tetragonal HfTa2Ge2 (hafnium tantalum germanide) (P4/mbm), (1 0 0) surface, slab thickness = 13.9 Å | r2SCAN meta-GGA | calculated VBM–CBM gap: 0.00 eV
tetragonal Sr2ScPd7P3 (strontium scandium palladium phosphide) (I-4m2), neutral P vacancy (V_P) (4-fold site), 26-atom supercell, referenced to the pure elements | DFT (PBEsol) | ΔE_f: 3.01 eV
monoclinic InGa3NAs3 (Pm), neutral In vacancy (V_In), 32-atom supercell, referenced to the pure elements | PET-MAD-S 1.6 (machine-learned potential) | ΔE_f: 2.16 eV
cubic HfZrTa4 intermetallic (F-43m), neutral Ta vacancy (V_Ta), cell size N_atoms = 24 | DFT (PBEsol) | DOS within ~0.4 eV of E_F: 1.295 states/eV per atom